ordered ZrS0.5Se1.5 (space group Pmn21, orthorhombic), 2D sheet, 1L by rev-vdW-DF2 => electron affinity χ 5.43 eV
CrClBr2 (space group C2/m, monoclinic), 2D sheet, 2-layer stack by DFT-LDA => electron affinity χ 5.09 eV
CaI2, 2D sheet by DFT (PBEsol) => electron affinity χ 2.92 eV
InSiTe3 (space group C2/m), sheet, 1 layer by TM => electron affinity χ 4.27 eV
Rb2PBr5, (100) film, about 12 Å thick (on the ordered crystal's own axes) by r2SCAN meta-GGA => electron affinity χ 3.36 eV
RbAuC2 (space group P4/mmm, tetragonal), (1 1 0) face, slab thickness = 15.8 Å by r2SCAN meta-GGA => electron affinity χ 2.63 eV
La2ScInO6 (space group P21/c, monoclinic), (0 1 0) face, slab thickness = 11.3 Å by MS1 => electron affinity χ 2.32 eV
CoAsO4 (space group Imma), (110) surface, 6.0 Å film by r2SCAN meta-GGA => electron affinity χ 5.04 eV
Cs2AgIrCl6 (space group Fm-3m, cubic), (1 1 0) face, slab thickness = 14.2 Å by HSE06 hybrid DFT => electron affinity χ 4.56 eV
Rb2LiAlH6 (space group Fm-3m), (110) surface, 5.6 Å film by r2SCAN+D4+SOC => electron affinity χ 1.45 eV
PbSnO3 (space group C2/m, monoclinic), (1 1 0) face, slab thickness = 12.7 Å by r2SCAN meta-GGA => electron affinity χ 3.20 eV
CdTe (space group Pnma, orthorhombic), (0 0 1) face, slab thickness = 15.3 Å by r2SCAN meta-GGA => electron affinity χ 4.08 eV; vs experiment: CdTe (cubic, F-43m): electron affinity = 4.28 eV